First-principles data

[transition-state theory on r²SCAN+rVV10] otherwise clean Si(001)-2×1, reaction BH2* → BH* + H* (decomposition of an adsorbed fragment; the group's H moves to a surface Si atom that is three or more bonds from its site, and its B atom bonds to a surface Si atom that is two bonds from its site) at neighbouring atoms of two dimers in one row (Si-BH2 and Si-H), 2.36 nm² cell (remark: this method missed its lab check on barriers; a state with two lone dangling bonds may have a lower, spin-polarized form; the reference surface isn't in its lowest form; the surface rearranged as it relaxed): lg(k/s⁻¹) at 400 °C = 3.5, lg(k/s⁻¹) at 600 °C = 5.7, lg(k/s⁻¹) at 800 °C = 7.1, lg(k/s⁻¹) at 1000 °C = 8.1